DFT results

Task: estimate the HSE06 result for a Ge dangling bond with O_3 back-bonding and an added H, near the GeO2-on-Ge(110) interface (in the amorphous GeO2, 2.0 Å away from interface 2) (remark: one site in one model; shallow levels aren't counted; a lower structure may be missing).
Answer: stable charge q for EV ≤ EF ≤ EC of Ge 0.00 e